Computed values

[PBEsol on HSE06 geometries] hexagonal gallium mononitride, Ni_Ga, charge 0, spin 3/2, about C3v symmetry, nucleus: Ga with 4 N at 1.95 Å, 5.18 Å from the atom with the most spin: quadrupole coupling eQVzz/h of ⁶⁹Ga = 1.31 MHz, net spin on the atom (in its Voronoi cell) = -0.001 electrons